First-principles data

WC predicts that rock salt cobalt(II) oxide [Fm-3m] has a net magnetic moment of 1.3 μB/atom.
PET-MAD-S 1.6 (machine-learned potential) predicts that V substituting for Nb (site 3 of 3) in BaNb7O9 [P4/mmm] (1 in 14) has a substitution energy of 0.3 eV.
MACE-MPA-0 (machine-learned potential) gives the (010) facet of intermetallic Ca3Co4Ga2 [C2/m] (8.2 Å film) a surface energy of 1.0 J/m2.
PBEsol+DMFT predicts that Ag substituting for Cu (site 4 of 5) in RuCo4Cu9 [P-6m2] (11.1% Ag) (remark: doubtful: differences from other cells or methods may come from unequal k-meshes, smearings or other settings) has a largest lasting moment of a d shell in the paramagnet of 1.174 μB and a largest instantaneous moment of a d shell of 1.720 μB.